DFT results

formula & functional & result \\
\hline
tetragonal ScPO$_4$(100)/hexagonal MoSe$_2$(0001) & r2SCAN+rVV10 with HSE06 band edges & E$_v$(ScPO$_4$) - E$_v$(MoSe$_2$) -3.62 eV; E$_c$(ScPO$_4$) - E$_c$(MoSe$_2$) 1.69 eV \\
P31c Ge3N4(10-10) on Pm-3m SrZrO3(110) & r2SCAN+rVV10 with HSE06 band edges & E$_v$(Ge$_3$N$_4$) - E$_v$(SrZrO$_3$) 0.234 eV; E$_c$(Ge$_3$N$_4$) - E$_c$(SrZrO$_3$) -0.792 eV \\
F-43m ZnS(110) on Fm-3m Cs2SnCl6(110) & r2SCAN+rVV10 with HSE06 band edges & E$_v$(ZnS) - E$_v$(Cs$_2$SnCl$_6$) 2.40 eV; E$_c$(ZnS) - E$_c$(Cs$_2$SnCl$_6$) 1.89 eV \\
cubic CaF$_2$(111)/hexagonal WSe$_2$(0001) & r2SCAN+rVV10 with HSE06 band edges & E$_v$(CaF$_2$) - E$_v$(WSe$_2$) -4.45 eV; E$_c$(CaF$_2$) - E$_c$(WSe$_2$) 3.62 eV \\
cubic Cs2PtCl6(110)/cubic ZnSe(110) stack & r2SCAN+rVV10 with HSE06 band edges & E$_v$(Cs$_2$PtCl$_6$) - E$_v$(ZnSe) -1.56 eV; E$_c$(Cs$_2$PtCl$_6$) - E$_c$(ZnSe) -0.746 eV \\
tetragonal BaAu$_2$O$_4$(112)/cubic InSb(110) & r2SCAN+rVV10 with HSE06 band edges & E$_v$(BaAu$_2$O$_4$) - E$_v$(InSb) -1.73 eV; E$_c$(BaAu$_2$O$_4$) - E$_c$(InSb) 1.19 eV \\
tetragonal ZnGa$_2$Se$_4$(100)/orthorhombic Rh$_2$O$_3$(100) & r2SCAN+rVV10 with HSE06 band edges & E$_v$(ZnGa$_2$Se$_4$) - E$_v$(Rh$_2$O$_3$) 0.619 eV; E$_c$(ZnGa$_2$Se$_4$) - E$_c$(Rh$_2$O$_3$) 0.484 eV \\
tetragonal ZnF$_2$(110)/orthorhombic BeO$_2$H$_2$(001) & r2SCAN+rVV10 with HSE06 band edges & E$_v$(ZnF$_2$) - E$_v$(BeO$_2$H$_2$) -0.680 eV; E$_c$(ZnF$_2$) - E$_c$(BeO$_2$H$_2$) -2.13 eV \\
cubic MgAl$_2$O$_4$(110)/tetragonal CdZnTe$_2$(100) [zincblende (110)] & r2SCAN+rVV10 with HSE06 band edges & E$_v$(MgAl$_2$O$_4$) - E$_v$(CdZnTe$_2$) -2.84 eV; E$_c$(MgAl$_2$O$_4$) - E$_c$(CdZnTe$_2$) 2.90 eV \\
monoclinic PbTi$_3$O$_7$(100)/cubic MgS(100) & r2SCAN+rVV10 with HSE06 band edges & E$_v$(PbTi$_3$O$_7$) - E$_v$(MgS) -0.825 eV; E$_c$(PbTi$_3$O$_7$) - E$_c$(MgS) -1.37 eV \\
P-4m2 InGaSb2(100) [zincblende (110)] on F-43m AlP(110) & r2SCAN+rVV10 with HSE06 band edges & E$_v$(InGaSb$_2$) - E$_v$(AlP) 1.20 eV; E$_c$(InGaSb$_2$) - E$_c$(AlP) -0.955 eV \\
cubic ZrO$_2$(110)/orthorhombic SiSe$_2$(010) & r2SCAN+rVV10 with HSE06 band edges & E$_v$(ZrO$_2$) - E$_v$(SiSe$_2$) 0.231 eV; E$_c$(ZrO$_2$) - E$_c$(SiSe$_2$) 2.57 eV \\